{"compound": "Ce-doped monoclinic Hf0.5Zr0.5O2 (P21/c) with 12.5% of cation sites substituted", "system": "epitaxially strained to the (001) plane of the polar phase at -2% biaxial strain, in its own lowest-energy orientation, single Hf14Zr14Ce4O64 SQS", "method": "r²SCAN", "remark": "not checked against measurements; the monoclinic phase is strongly distorted", "energy relative to the polar o-phase (Pca2_1) film [meV per formula unit]": -18.4}
{"compound": "stack of 5 MoS2 monolayers in AbA CaC AcA CaC AcA order", "system": "sites labeled bottom to top, uppercase for anions and lowercase for cations", "method": "optB86b-vdW", "remark": "not checked against measurements; this method probably binds layers somewhat too strongly", "interlayer E_bind (per interface) [meV Å⁻²]": 25.31}
{"compound": "4H-SiC", "space_group": "P63mc", "system": "N on C's site next to a vacancy of Si, on the hexagonal site of C and the quasi-cubic site of Si, net spin 2 μB at charge -1 and 1 μB at charge -2", "method": "HISS + one-dimensional multiphonon theory with HSE06 coupling", "remark": "from an extrapolated curve; such values missed their lab check badly, and real capture can be far faster", "direct MPE electron capture cross section at 300 K (initial charge -1) [cm²]": 2.1e-20}
{"compound": "SiH2* → SiH* + H* on the Si-terminated tetragonal MoSi2(112) surface", "method": "harmonic transition-state theory on r²SCAN+rVV10//rev-vdW-DF2", "remark": "the same calculation in rev-vdW-DF2 missed its lab check on barriers", "200 °C forward rate constant, log10(k/s⁻¹)": 6.1, "300 °C forward rate constant, log10(k/s⁻¹)": 7.3, "400 °C forward rate constant, log10(k/s⁻¹)": 8.1}
{"compound": "amorphous InGa3Zn2O8 capped with amorphous Al2O3", "system": "O atom (bonded to 3 Al at 1.78 to 1.81 Å; 2.6 Å from the defect's centre; 5.3 Å into the amorphous Al2O3 from the other interface) at an O vacancy with added N (charge -1; 5.4 Å into the amorphous Al2O3 from the interface) in a stack", "method": "PBEsol ΔSCF on HSE06 geometries", "remark": "atoms' shifts narrowly missed their lab check; one small model of the interface; includes a wider rearrangement of the stack", "oxygen 1s binding energy minus its average over the interior of the amorphous Al2O3 lacking the defect [eV]": -0.37, "initial-state (IS) core-level shift ΔE_IS of O 1s, with the mean binding energy inside the defect-free amorphous Al2O3 taken as zero [eV]": -0.40, "screening contribution to the O 1s binding-energy shift with respect to the average inside the a-Al2O3 without the defect [eV]": 0.03}
{"compound": "hexagonal Ta5N6", "space_group": "P63/mcm, #193", "system": "interstitial Re (Re_{i}) diffusion", "method": "RPBE on r²SCAN geometries", "remark": "not checked against measurements; a lower path may be missing; may be a little too low, as the path may rely on the cell's periodic images", "in-plane migration barrier, (001) plane [eV]": 3.40, "upper bound on the barrier to 3D long-range migration, E_m [eV]": 4.69, "highest saddle-point energy along the Re diffusion path relative to bulk Re [eV]": 8.02}
{"compound": "AlN(10-10) with one NH2 on each top Al and one H on each top N, after 4.3 NH2 per nm² are replaced by Br", "system": "reaction NH2(surface) + 1/2 Br2(g) → Br(surface) + 1/2 N2(g) + H2(g), surface area of 0.93 nm² per cell", "method": "HSE06//r²SCAN+rVV10", "remark": "not checked against measurements", "integral reaction energy at this coverage, averaged from zero coverage [eV]": -0.28}
{"compound": "interstitial Mg in amorphous Mo2C", "system": "starting positions at the largest voids, after relaxation, mean over sites", "method": "PBEsol on r²SCAN geometries", "remark": "the same calculation in r2SCAN missed its lab check; a learned potential made the glass; single hops understate the barrier to diffusion", "E_m of the easiest single hop [eV]": 1.84, "solution energy at the easiest hop's saddle against bulk Mg [eV]": 3.61}
{"compound": "cubic Al2Au", "space_group": "Fm-3m, #225", "system": "Os diffusion by exchange with a vacancy, substituting for Al, as a complex with a vacant Al site", "method": "r²SCAN", "remark": "this method missed its lab check", "activation energy of diffusion at a fixed vacancy concentration [eV]": 0.98}
{"compound": "tetragonal Al3Ta", "space_group": "I4/mmm, #139", "system": "D0₂₂, uniaxial tension along [111], other stresses relaxed", "method": "PBEsol", "remark": "not checked against measurements; in r2SCAN an instability sets in before the peak", "nominal tensile strain at the stress maximum [%]": 25}
{"compound": "HNMe2 adsorbed on GaN(10-10), with one OH on each top Ga and one H on each top N", "system": "intact molecule, surface coverage 1.01 nm^-2", "method": "r²SCAN+rVV10", "shortest O-H···N hydrogen bond length, from surface H to acceptor N [angstrom]": 1.71}
{"compound": "amorphous In-Ga-Zn oxide (In:Ga:Zn = 4:1:1)", "system": "O atom (of a hydroxyl; neighbours In at 2.14 Å (which has 6 O), In at 2.21 Å (5 O); H at 0.985 Å; 0.99 Å from the defect) at interstitial H (charge -1; as a hydroxyl; nearest metals In at 2.6 Å, In at 2.7 Å, In at 2.7 Å, In at 3.0 Å and In at 3.1 Å)", "method": "LAK ΔSCF on r²SCAN geometries", "remark": "a learned potential made the glass; it may ionize in a larger cell; metals trap two of the electrons, and in HSE06 such forms are almost never as stable as charge +1; without the cell's charged background, about 0.2 eV higher per unit of positive charge", "O 1s XPS binding energy shift vs. the mean over O atoms in the defect-free film [eV]": 0.98}
{"compound": "(101)-oriented α-cristobalite SiO2 with a single-silanol surface concentration of 4.9 × 10¹⁴ cm⁻²", "system": "C atom (bonded to H, 2 C and Mg; one of 8 alike) of intact adsorbed Mg(EtCp)2, adsorption density 0.61 nm⁻²", "method": "HSE06 ΔSCF on r²SCAN+rVV10 geometries", "remark": "not checked against measurements", "core-level C 1s binding-energy shift (relative to C bonded to H, 2 C and Mg in gaseous Mg(EtCp)2, a mean over 8 such atoms) [eV]": -0.99}
{"compound": "cubic ZnTe", "system": "V_{Zn}, net magnetization 1 μB (q = -1), 0 μB (q = -2)", "method": "HISS", "remark": "such values missed their lab check", "E_em for electron capture at q = -1 (vertical, if radiative) [eV]": 1.81, "vertical absorption energy for exciting a valence band electron to the defect at charge -1 [eV]": 0.82}
{"compound": "Si_2O≡Si dangling bond near the Si(001)/Al2O3 interface", "system": "0.6 Å into the Si from interface 2, the lower (001) face of Si against Al2O3, total charge 0, reaction: Si• + HF → Si-F + H", "method": "RPBE + transition-state theory with a kT/h prefactor", "remark": "one path at one site in one model; the released atom ends up bonded, not free; an end point may not be fully relaxed; more than one step, with one saddle converged; the path dips below its start; not checked against measurements", "log10(k_f/s⁻¹) with zero-point energy correction at 125 °C": 3.8, "log10(k_f/s⁻¹) with zero-point energy correction at 400 °C": 7.7}
{"compound": "wurtzite AlN with Mg on 16.7% of the cation sites and Zr on 16.7% of the cation sites", "system": "(0001) film at -1% biaxial strain, one quasi-random Al32Mg8Zr8N48 cell", "method": "r²SCAN+rVV10", "average Bader charge of N [e]": -2.33}